Calculated properties

formula, space group, case, method, remark, result
one Mn atom on free-standing monolayer h-BN with a four-atom hole (one N and its three neighbours) whose 6 rim atoms each carry one H, -, -, RPBE on r2SCAN+rVV10 geometries, not checked against measurements, activation energy for penetration of the sheet from the site where it lands 1.31 eV
"yttrium and niobium co-doped HfO2, monoclinic P21/c polymorph, 6.25% and 6.25% of cation sites respectively", -, "stress-free, one quasi-random Hf28Y2Nb2O64 cell", DFT (LDA), not checked against measurements, "energy difference from the polar Pca2_1 phase, E − E(Pca2_1) -41.6 meV per formula unit"
the gas-phase dissociative ionization e⁻ + ZnCl2(C2H4) → ZnCl(C2H4)⁺ + Cl + 2 e⁻, -, -, PBE0-D3(BJ)//ωB97X-D3(BJ), not checked against measurements, thermodynamic threshold energy at 0 K 11.00 eV
3C-SiC (F-43m) with Sb on 6.25% of the Si sites (3.0×10²¹ cm⁻³), -, "periodic array of neutral dopants, at the undoped r2SCAN lattice, no spin-orbit coupling", LAK on r2SCAN geometries, not checked against measurements, Fermi level position above the conduction band edge of the undoped host in the rigid-band approximation (RBA) at the same electron count 0.940 eV; Fermi-level DOS of the undoped crystal in the rigid-band approximation (RBA) at the same electron density n 5.6e+21 per eV per cm³
"La/Ta co-substituted Pca2₁ ZrO2 (La on 3.12% of cation sites, Ta on 3.12% of cation sites)", -, "stress-free, one quasi-random Zr30LaTaO64 cell, uniform polarization reversal with the polar and spacer layers swapping roles", r2SCAN+rVV10, -, mean displacement of the anion sublattice relative to the cation sublattice 0.570 Å; effective anion charge averaged over the switching path -1.97 e
c-boron nitride, -, arsenic replacing boron, DFT (r2SCAN), -, "number of unpaired electrons in the +2 charge state 0.0; number of unpaired electrons in the +1 charge state 1; number of unpaired electrons in the 0 charge state 0.0; As site-projected magnetic moment inside the PAW augmentation sphere, defect charge +1 0.24 μB"
IGZO (InGaZnO4), P2/m, "pair made of tungsten replacing indium and a vacant indium site, Ga and Zn ordered in rows, charge +2, spin 1, on the In site with 6 O at a mean 2.19 Å and the In site with 6 O at a mean 2.19 Å, about C2 symmetry, nucleus: O with 2 Ga at 1.87 to 2.20 Å and 2 Zn at 1.97 Å, 2.94 Å from the atom with the most spin, mean of 2 alike", PBEsol on HSE06 geometries, "the sign means little, as η is near 1", e²qQ/h for ¹⁷O 2.76 MHz
amorphous HfO2 surface with an OH density of 6.7 nm⁻², -, "reaction O-H* + HfCl4 → O-HfCl3* + HCl at a full inhibitor layer of trimethoxy(phenyl)silane (bound by SiPh(OMe)3 + H* → SiC8H11O2* + CH4O; 2.5 per nm²), less one molecule per cell,, 1.19 nm² cell", r2SCAN+rVV10, not checked against measurements; one patch of a glass that a learned potential made; the reference layer relaxed to a lower form, "energy of the transition state with respect to the separated reactants -0.79 eV; ETS − EIS, with the adsorbed state as initial state (IS) 1.72 eV; change in transition-state energy due to the inhibitor (inhibited − uninhibited, most favorable site on each) 0.85 eV; adsorbed-product state energy with respect to the isolated reactants -1.85 eV; overall reaction energy, separated reactants to separated products -1.37 eV"
"hydroxylated rutile SnO2(110), with 4.7 terminal OH and 4.7 bridging OH per nm², after adsorbing 3.1 HCl per nm²", -, 1.29 nm² cell, r2SCAN+rVV10, sensitive to the slab's thickness, number of broken back bonds per cell 0.0
"aqueous cleavage of the Zn-O bond of Zn(OH)(H2O)2-OSn(OH)3 (a cluster model of an oxide of In, Ga, Zn or Sn, such as IGZO or ITO) by water", -, "3 further explicit waters, in pure water, hydrolysis", ωB97M-V/C-PCM//B3LYP-D4, "this method missed its lab check; the change with temperature is unreliable; the metal has fewer neighbors than in many solids, so may react far more easily than its film; the metal may hold too few waters; ωB97M-V's barriers on metals are below measured ones; forms with a further bridge, which can be much lower, were left out", log10 of the Eyring rate constant per bond (s⁻¹) in pure water at 80 °C 9.0; log10 of the Eyring rate constant per bond (s⁻¹) in pure water at 160 °C 9.6
one S atom on free-standing monolayer h-BN with a divacancy, -, -, r2SCAN+rVV10, "r2SCAN+rVV10 missed the one such barrier measured; bonds of the sheet break open; the top is no saddle, but the path's highest minimum; only between two bound sites, not for getting free; leaving the opening costs more", barrier to cross the sheet from the site where it first adsorbs 0.00 eV
Si–Si bond cleavage by aqueous HF2⁻ at the (111)-like Si(OH)-Si corner site of the H-terminated Si10 cage cluster, -, "3 further explicit waters, etchant at 1 mol/L, associative path", ωB97M-V/C-PCM//B3LYP-D4, "this method missed its lab check; no saddle was found, so a constrained structure stands in for it", Gibbs free energy of TS2 (Si–Si cleavage and H transfer) relative to the separated reactants at 25 °C 65.5 kJ mol⁻¹
rock salt GaN with Mg on 25% of the cation sites and Zr on 25% of the cation sites, -, "stress-free, one quasi-random Ga24Mg12Zr12N48 cell", r2SCAN+rVV10, -, ECN of N 5.8; mean interatomic distance from N to its bonded neighbors 2.172 Å
SrPdAs, P6_3/mmc, r2SCAN structure, DFT-PBEsol, -, areal ballistic conductance for transport normal to the (0001) plane 0.171 ×10¹⁵ S/m²; areal ballistic conductance for transport normal to the (10-10) plane 0.572 ×10¹⁵ S/m²; areal ballistic conductance for transport normal to the (11-20) plane 0.591 ×10¹⁵ S/m²; areal ballistic conductance for transport normal to the (10-11) plane 0.537 ×10¹⁵ S/m²
the gas-phase reaction Sn(OtBu)2 → Sn(OtBu) + OtBu, -, -, a collision-limit estimate on r2SCAN-D4//PBE0-D3(BJ), not checked against measurements, log10 of an upper bound on the high-pressure rate constant in s⁻¹ at 200 °C -16.8; log10 of an upper bound on the high-pressure rate constant in s⁻¹ at 300 °C -10.3; log10 of an upper bound on the high-pressure rate constant in s⁻¹ at 400 °C -5.8
interstitial hydrogen in amorphous indium zinc oxide (In:Zn = 2:1), -, mean over 3 sites with 2 Zn around the site, hybrid DFT (HSE06), a learned potential made the glass; not checked against measurements; in r2SCAN it would probably ionise first at some sites; a larger cell would probably lower r2SCAN's barrier at some sites, "lowest single-jump barrier, M–H → M′–H, charge -1 1.44 eV"
OH-terminated α-cristobalite SiO2(101) bearing 4.9 single Si–OH groups per square nanometer, -, "Cl atom (bonded to V; accepting an H bond from O; one of 3 alike) of intact adsorbed VOCl3, coverage 0.61 per nm²", PBEsol ΔSCF on r2SCAN+rVV10 geometries, "its lab check passed, but had no case like this", "Cl 2p3/2 binding energy (referenced to the vacuum level of the adsorbate-free surface, calibrated to one measured line) 204.94 eV"
CH3NC(CH3)NCO adsorbed on Cu(111), -, -, detailed balance with unit sticking on optB88-vdW//rev-vdW-DF2, the same calculation in rev-vdW-DF2 missed its lab check on binding energies, log10(k_des/s⁻¹) at 200 °C 5.4; log10(k_des/s⁻¹) at 300 °C 7.7; log10(k_des/s⁻¹) at 400 °C 9.2
Mo(CH2CHCH2)* dissociation to Mo(CH2CHCH)* + H* at the (110) surface of molybdenum, -, -, RPBE//rev-vdW-DF2, -, energy barrier for the surface reaction from the adsorbed initial state 0.86 eV
interstitial Pb atom in porous organosilicate glass (SiCOH) with two methyls per three Si atoms, -, "charge +1, mean over cells", r2SCAN+rVV10 on r2SCAN geometries, not checked against measurements; the glass is a bond-switching model; a saddle is unconfirmed, migration barrier over 10 Å from the lowest-energy site 0.78 eV
"Mo(NtBu)2(NMe2)2 adsorbed on hydroxylated anatase TiO2(001), with 4.7 terminal OH per nm²", -, "coverage 0.39 per nm², intact", RPBE-D3//r2SCAN+rVV10, not checked against measurements; the real surface's reconstruction is left out, adsorption energy (negative if bound) -1.65 eV
shorted FeCAP made of (001)-oriented Pca21 Hf0.5Zr0.5O2 and Ru(0001) electrodes, -, "8 cation planes thick, ordered alloy, hcp Ru strained to fit the film, abrupt single-domain model, polarization counted from cubic fluorite", r2SCAN+rVV10, not checked against measurements, second in-plane principal strain ε2 of the electrode lattice-matched to the film (tension positive) -5.9 %; upper principal value of the electrode's lattice-mismatch strain when fitted to the film (positive if stretched) 2.7 %
[Ru(NH3)4(H2O)2]³⁺ complex in water, -, "octahedral, doublet", ωB97M-V/SMD//B3LYP-D4 with no outer waters, -, Ru charge in Knizia's intrinsic atomic orbital scheme 1.28 e; mean charge on an ammine (NH3) ligand from intrinsic atomic orbital analysis 0.32 e; IAO charge per coordinated H2O (avg.) 0.23 e; intrinsic atomic orbital (IAO) charge of the most positive hydrogen 0.452 e; spin population on Ru 0.98
clean (0001) surface of ruthenium, -, "C atom (bonded to 3 H and N; C-N 1.45 Å; one of 4 alike) of intact adsorbed Sn(NMe2)4, coverage 0.99 per nm²", r2SCAN+rVV10, "partly dissociated, with a bond stretched by over 18%; at best metastable, as a reacted form is lower", d_min(C–H) 1.10 Å; longest C-H bond distance 1.12 Å; height z (z = 0 at the top heavy atom of the adsorbate-free surface) 2.7 Å